wurtzite GaN in P63mc, Li on Ga's site next to S on N's site, charge +1, spin 1, about Cs symmetry, nucleus: Ga with 4 N at 1.93 to 1.94 Å, 1.94 Å from the atom with the most spin, mean of 4 alike
functional: PBEsol on HSE06 geometries
⁶⁹Ga quadrupole coupling constant: 8.03 MHz
Voronoi atomic spin population ρ: -0.002 electrons

(101)-oriented alpha-cristobalite SiO2 with 4.9 Q3 Si-OH surface sites per nm², band of the Si-O stretch of OH bonded to Hf and Si (one mode per cell) at the reacting site before the step O-HfCl3* + H2 → O-HfHCl2* + HCl (earlier: HfCl4 binds at O-H and loses Cl as HCl), lateral cell size 1.6 nm²
functional: HSE06-D3(BJ)
remark: not checked against measurements; less sure, as it couples to atoms that were held
absolute IR intensity A per cell (E-field perpendicular to the surface): 36 km/mol

corundum (aluminium oxide), yttrium–hafnium defect pair (Y_{Al}–Hf_{Al}), charge 0, spin 1/2, about C3 symmetry, nucleus: O with 2 Al at 1.83 to 1.85 Å, 1 Hf at 2.14 Å and 1 Y at 2.28 Å, 2.14 Å from the atom with the most spin, mean of 3 alike
functional: HSE06 hybrid DFT
oxygen-17 hyperfine interaction tensor eigenvalue closest to zero: -2.10 MHz
¹⁷O principal hyperfine coupling constant (middle by magnitude): -2.47 MHz
largest-magnitude principal value of the ¹⁷O hyperfine tensor: -14.2 MHz
core contribution to the ¹⁷O Fermi contact term: 2.03 MHz

polar Pca2_1 ZrO2(001) slab between the Ti faces of two TiN(111) electrodes shorted together, 8 cation planes thick, rock-salt TiN strained to fit the film, abrupt single-domain model, polarization counted from cubic fluorite, with 1/2 O removed and 1/2 F added for each outermost cation at its top interface, polarized toward the top interface, at the interface that the polarization points toward
functional: r2SCAN+rVV10
remark: not checked against measurements; the film reconstructed here
maximum height of the film's O atoms above its outermost cation plane: 1.41 Å

SiH3SiH2 adsorbed on Si-terminated TaSi2(10-12) precovered with 7.9 Br per nm², simulation cell of 1.53 nm² in the surface plane
functional: rev-vdW-DF2
remark: the surface itself rearranges; an adsorbed state may be short-lived; the layer has a lower arrangement that the search missed; may include a further rebuilding of the surface
net adsorbate charge (Bader partitioning of the electron density): 0.14 e
change in work function due to adsorption: 0.02 eV
highest-frequency harmonic mode of the adsorbate: 2191 cm-1

a-In–Ga–Zn–O with cation ratio In:Ga:Zn = 3:2:1, Ga atom (bonded to 4 O; 3.03 Å from the defect) at an O vacancy holding two H (charge 0; as two H on metals; the missing O was bonded to 1 In, 1 Ga and 1 Zn; nearest metals Ga at 1.8 Å, Zn at 1.9 Å, In at 2.2 Å, Ga at 3.2 Å and Ga at 3.5 Å)
functional: LAK on r2SCAN geometries
remark: such values missed their lab check; a learned potential made the glass
⁷¹Ga quadrupole coupling constant (C_Q): 21.1 MHz

monoclinic hafnium dioxide, tungsten–silicon defect pair (W_{Hf}–Si_{Hf}), q = -1, S = 1/2, approximately C1 symmetry
functional: PBEsol on HSE06 geometries
remark: may be spin-contaminated
integrated spin density summed over all Hf sites: 0.06 electrons
integrated spin density summed over all O sites: 0.13 electrons
integrated spin density summed over all Si sites: -0.53 electrons
integrated spin density summed over all W sites: 1.34 electrons

reaction HCOOH* + Br* → HCOO* + HBr* on the Mo(111) surface
functional: r2SCAN+rVV10//rev-vdW-DF2
remark: the same calculation in rev-vdW-DF2 missed its lab check; the path's real top is probably higher; only an estimate, as no saddle converged
E_TS − E_IS, with the reactants adsorbed separately as the initial state: 1.66 eV

the reaction Co(acac)2* → Co(CH3C(O)CHC(CH2)O)(acac)* + H* on Al/Co-terminated CoAl(110), acac: acetylacetonate
functional: rev-vdW-DF2
remark: this method missed its lab check; the program warned about an electronic state
energy barrier for the surface reaction from the adsorbed initial state: 0.57 eV

the reaction Ru(dmbd)(CO)3* → Ru(CH3C(CH)C(CH2)CH3)(CO)3* + H* on Al/Ru-terminated RuAl(110), dmbd: 2,3-dimethylbutadiene
functional: RPBE//rev-vdW-DF2
remark: this method puts whole depositions too far uphill
Δ_rE for separately adsorbed species: -1.02 eV

a-InGaZnO4 functionalized with OH at 6.9 groups/nm², O atom (in Cl2HHfO; bonded to H and Hf, and to Ga of the surface; donating an H bond to O) of the adsorbed product of the step O-HfCl3* + H2O → O-HfCl2(OH)* + HCl (earlier: HfCl4 binds at O-H and loses Cl as HCl), coverage = 0.86/nm2
functional: HSE06 ΔSCF on r2SCAN+rVV10 geometries
remark: its lab check passed, but had no case like this; one small patch, and a learned potential made the glass; the surface is metastable, as it has a lower form; the product may have lower forms
O 1s binding energy (referenced to the vacuum level of the adsorbate-free surface, calibrated to one measured line): 535.86 eV
ΔE_B(O 1s) relative to the substrate line: 1.33 eV

acid dissociation [Sr(C2O4)(H2O)6] ⇌ [Sr(C2O4)(OH)(H2O)5]⁻ + H⁺ in water, ligand, in any protonation state: oxalate
functional: PBE0-D3(BJ)/SMD//B3LYP-D4 with 12 explicit outer waters
remark: the same calculation in ωB97M-V/SMD missed its lab check; the method's mean absolute error on like measurements is 2.2 log units
pK_a at 25 °C: 11.5

wurtzite ZnO in P63mc, N on O's site, charge +1, 2 unpaired electrons, no free-carrier scattering, averaged over directions
functional: r2SCAN + T-matrix and Boltzmann transport
remark: this method missed its lab check on dopants that give free carriers; the defect's scattering is probably a little low; leaves out scattering by the defect's spin or reorientation; sensitive to a small gap between the defect's levels
defect concentration for a 10% reduction in lattice thermal conductivity at 300 K: 2.2e+19 cm^-3
defect concentration for a 50% reduction in lattice thermal conductivity at 300 K: 3.2e+20 cm^-3

cubic SrTiO3 (Pm-3m) with La on 3.7% of the Sr sites (6.2×10²⁰ cm⁻³), periodic array of neutral dopants, at the undoped r2SCAN lattice, no spin-orbit coupling
functional: TASK on r2SCAN geometries
remark: not checked against measurements; forms that distort the whole host were lower
electron Fermi energy (E_F − E_c) from the unperturbed host band structure at the same carrier concentration: 0.102 eV
DOS at the Fermi level in the rigid-band approximation (undoped host, same electron density): 1e+22 per eV per cm³

amorphous In-Ga-Zn oxide (In:Ga:Zn = 1:1:2), O atom (bonded to 1 In, 1 Ga and 1 Zn; 3.62 Å from the defect) at an O vacancy with one H 3.1 Å away (charge -1; as H on metal; the missing O was bonded to 2 Ga and 1 Zn; the metals nearest to the vacant site are In at 1.8 Å, Zn at 2.1 Å, Ga at 2.7 Å, In at 3.0 Å and Ga at 3.1 Å)
functional: HSE06 on r2SCAN geometries
remark: such values missed their lab check; a learned potential made the glass; it may ionize in a larger cell; metals trap two of the electrons, and in HSE06 such forms are almost never as stable as charge +1
¹⁷O quadrupole coupling constant (C_Q): 4.79 MHz

gaseous Bi(SH)2, name: bis(sulfanyl)bismuth
functional: binary-encounter-Bethe (BEB) theory on G0W0 levels//ωB97X-D3(BJ)
remark: not checked against measurements
electron-impact TICS at 50 eV: 14.3 Å²
electron-impact TICS at 70 eV: 14.0 Å²
electron-impact TICS at 100 eV: 12.8 Å²
electron-impact TICS at 200 eV: 9.22 Å²
electron-impact TICS at 500 eV: 5.03 Å²
electron-impact TICS at 1000 eV: 2.96 Å²